Simulation summary

| crystal | space group | case | functional | remark | result | experimental value |
|---|---|---|---|---|---|---|
| TiVO$_4$ (titanium vanadium oxide) | #65 | - | LDA | - | net magnetic moment 0.16 μB/atom | - |
| TiZrSiGe | #47 | uniaxial strain ∥ [001]: +1% | r2SCAN | - | lattice constant a 3.777 Å; lattice constant b 3.802 Å; lattice constant c 4.794 Å; density 5.784 g/cm³; mean distance to the nearest neighbour 2.679 Å; shortest distance from Ti to its first shell of neighbours 2.679 Å | - |
| Na2Cd3Te4 | P-43m | - | PBE+D3(BJ) | - | hole mass (harmonic mean over directions) 0.280 m_e; shear modulus (Hill average) 2.21 GPa; Young's modulus (Hill average) 6.48 GPa; elastic constant C11 40.05 GPa; elastic constant C12 26.75 GPa | - |
| ordered Sn$_{0.125}$Si$_{0.875}$C | #160 | - | GFN1-xTB (tight binding) | - | mean electron effective mass 0.73 m_e | - |
| intermetallic ZrTiCo$_2$Bi$_2$ | #115 | at the lattice parameters of ZrTiCo$_2$Sb$_2$ | GW (G0W0@PBE) | - | calculated smallest direct gap 1.497 eV | - |
| Ba$_2$MnNiO$_6$ (barium manganese nickel oxide) | #123 | - | PBEsol | - | net magnetic moment 0.42 μB/atom | - |
| CdSnO2 | P4/nmm | at 1.5 GPa | LDA | - | mean electron effective mass 0.46 m_e | - |
| zirconium(IV) telluride (ZrTe$_2$) | #164 | P = 2 GPa | r²SCAN+rVV10 | - | density of states within about 0.2 eV of the Fermi level 0.244 states/eV per atom; mean Fermi velocity 4.658 10⁵ m/s | - |
| ScB$_7$N$_8$ | #187 | at the lattice parameters of AlB$_7$N$_8$ | r²SCAN+SOC | - | density of states within about 0.4 eV of the Fermi level 0.064 states/eV per atom | - |
| ordered V$_5$Ge$_{1.5}$Si$_{1.5}$ | #189 | - | r2SCAN | - | formation energy -0.46 eV/atom | - |
| BaPbZr$_2$O$_6$ (barium lead zirconium oxide) | #25 | (010) plane strained biaxially by -1.5% | PBE | - | lattice constant a 4.142 Å; lattice constant b 8.484 Å; lattice constant c 4.184 Å; density 7.036 g/cm³; mean distance to the nearest neighbour 2.189 Å; shortest distance from Ba to its first shell of neighbours 2.896 Å | - |
| zincblende Sn$_{0.5}$Ge$_{0.5}$ | - | (110) plane strained biaxially by -0.5% | GFN1-xTB (tight binding) | - | volume 28.1 Å³/atom | - |
| Cu3Au-type InPt$_3$ | - | - | revPBE | - | density of states within about 0.2 eV of the Fermi level 0.767 states/eV per atom; mean Fermi velocity 3.899 10⁵ m/s | - |
| Y$_4$Te$_2$Se | #166 | - | PET-MAD-S 1.6 (machine-learned potential) | without LO-TO splitting | highest zone-center phonon frequency 194 cm-1 | - |
| In$_2$AuSb$_3$ (indium gold antimonide) | #164 | - | PBEsol | - | bulk modulus 56 GPa | - |
| Ag$_3$InGa$_2$C$_3$ (silver indium gallium carbide) | #189 | - | PET-MAD-S 1.6 (machine-learned potential) | - | volume 16.1 Å³/atom | - |
| BaTiO3 | P63/mmc | - | GLLB-SC | - | calculated smallest direct gap 3.536 eV | BaTiO3 (P4mm): smallest direct gap 3.05 eV (298 K, optical absorption) |
| LaCrO2S | P4/mmm | - | r2SCAN | not the ground state | net magnetic moment 0.60 μB/atom | - |
| TiOHCl | #25 | +1.6% biaxial (001) strain at constant perpendicular cell length | PBE | - | net magnetic moment 0.32 μB/atom | - |
| Cs$_2$LiYF$_6$ (cesium lithium yttrium fluoride) | #225 | - | rev-vdW-DF2 | - | calculated smallest direct gap 8.071 eV | - |
| rock-salt ZrN | Fm-3m | - | PET-OMAD-S (machine-learned potential) | without LO-TO splitting | highest zone-center phonon frequency 504 cm-1 | - |
| palladium (Pd) | - | - | r2SCAN | - | bulk modulus 188 GPa | bulk modulus 180.8 GPa (fcc) |
| HgMnPI | #156 | - | PBE | - | net magnetic moment 0.75 μB/atom | - |
| MgCoO$_2$ (magnesium cobalt oxide) | #47 | - | LDA | - | net magnetic moment 0.00 μB/atom | - |